First-principles data

crystal, space group, case, theory, remark, result
MgCdTe2, Pmc21, "(110) surface, 11.9 Å film", DFT-HSE06, -, E_vac − E_CBM 3.46 eV
Pd2Te3, No. 166, "(11-20) surface plane, 8.1 Å film", r2SCAN+rVV10, -, WF 4.76 eV
CrGaInO6Sc, No. 146, -, mBJ, doubtful, electron band mass 1.00 m_0
NiCu15, P-6m2, "neutral Cu vacancy (site 2 of 5), 48-atom cell", DFT-PBEsol, -, DOS near EF (about ±0.4 eV) 0.377 states/eV per atom
BaMg2Ag4Zn, R-3m, -, r2SCAN+SOC, -, calculated bandgap energy 0.00 eV
Ca5Zn4Ga, P4/mmm, "(101) surface, 7.1 Å film", DFT-HSE06, -, WF 3.11 eV
Au8Cu7Mo, No. 65, far pair, DFT-r2SCAN, -, d_min(Mo–Mo) 4.508 Å
NiSi, No. 59, "Zn at the Si position, 1 in 16", DFT-r2SCAN, "doubtful: the k-mesh, or the interpolation on it, may be too coarse", unit-cell parameter a 3.005 Å; lattice constant b 3.226 Å
α′-Ag3In, -, "(3 1 1) surface plane, 3.7 Å film", DFT-PBEsol, -, calculated bandgap energy 0.00 eV
Ag2Cu2Al, P3m1, "neutral Ag vacancy (next to 6 Ag and 6 Cu), 40-atom cell, from the pure elements", r2SCAN+SOC, doubtful: it includes the strain energy of another functional's geometry, formation energy E_f 0.96 eV
Mo13Nb2Ta, No. 123, -, r2SCAN+D3(BJ)-ATM, -, calculated bandgap energy 0.00 eV
AgCu5Zn4, No. 123, "(1 1 0) surface plane, 6.2 Å film", GAM, doubtful: it includes the strain energy of another functional's geometry, γ_surf 1.12 J/m²
Al5IrNi2Rh2, No. 160, "(11-20) surface plane, 8.3 Å film", HSE12s, -, DOS near EF (about ±0.2 eV) 0.338 states/eV per atom
CuHfSi2, No. 129, "(1 0 0) surface plane, 9.1 Å film", DFT-PBEsol, -, WF 4.52 eV
La2Pd6Sn, No. 164, -, DFT-r2SCAN, -, atomic volume 20.0 Å3/atom
Pt3Cu2, P-3m1, "(10-10) surface, 7.0 Å film", DFT (LDA), -, WF 5.37 eV
L12 InPt3, No. 221, "(3 1 1) surface plane, 4.8 Å film", DFT-PBEsol, -, DOS near EF (about ±0.2 eV) 1.046 states/eV per atom
Mg6ZrSc7, Amm2, -, DFT-PBEsol, -, "DOS near EF (about ±0.4 eV) 1.108 states/eV per atom; E_mix (ref. Mg3Zr4 and Mg3Sc4, both I4/mmm) -4.957 meV atom⁻¹"
HNbPo2, No. 160, "2D sheet, 1 layer", HISS, -, calculated bandgap energy 1.72 eV
InPd3, No. 221, -, MS2, -, atomic volume 15.7 Å3/atom
PdTiZn2, No. 216, "Cu at the Pd position, 1 in 8", DFT-HSE06, doubtful, energy of substitution 1.22 eV
F6GeLiRb, No. 149, "(11-20) surface plane, 7.8 Å film", DFT (LDA), -, γ_surf 0.85 J/m²
B2 AlIr, No. 221, "Pb at the Ir position, 1 in 16", DFT-PBEsol, -, energy of substitution 5.63 eV
GeInTe3, No. 162, "2D sheet, 4 layers", r2SCAN+D3(BJ), doubtful, electron band mass 0.46 m_0
Au4MnY, -, "slab cut parallel to the (110) plane, about 8 Å thick, with Ag for the outermost Au", DFT-PBEsol, -, WF 4.09 eV
Ga8S2Se5Te, No. 156, "neutral S-on-Ga antisite defect (site 7 of 8), 48-atom cell", r2SCAN+rVV10, -, total magnetization of the cell 0.912 Bohr magnetons; maximum spin magnetic moment on a single atom 0.219 Bohr magnetons
ReSSe3W, No. 31, "2D sheet, 2 layers", r2SCAN+rVV10+SOC, "doubtful: the cells may differ in a second way, such as a distortion that only some of them made, so their differences needn't come from the stated change", cleavage energy 0.42 J/m²
CdHgTe7Zn5, No. 160, "neutral vacant Zn site (site 1 of 5), 42-atom cell, from the pure elements", DFT-r2SCAN, -, formation energy E_f 2.61 eV
CdHgSe4Zn2, No. 6, -, PET-MAD-S 1.6 (machine-learned potential), -, "modulus of rigidity (Hill average) 20.83 GPa; VRH-averaged elastic modulus E 55.24 GPa; highest zone-center phonon frequency of the computed cell 215.9 1/cm; E_mix (ref. HgZnSe2 and CdZnSe2, both Pmn21) -0.141 meV atom⁻¹; Poisson's ratio (Hill) 0.326; polycrystalline longitudinal sound velocity 3.632 km s⁻¹"
Sc2AlNbO7, Cm, "neutral Nb-on-Sc antisite, 33-atom cell", DFT-HSE06, -, calculated widest band gap in the vicinity of the Fermi level 3.805 eV; calculated ε(lowest unoccupied) − ε(highest occupied) 1.668 eV; total magnetization of the cell 2 Bohr magnetons; maximum spin magnetic moment on a single atom 1.084 Bohr magnetons
Ba2CaSr6, No. 12, "(1 1 0) surface plane, 10.8 Å film", DFT-HSE06, -, calculated bandgap energy 0.00 eV
BaNiSn2, R-3m, -, DFT-PBEsol, -, θD^el 237.6 K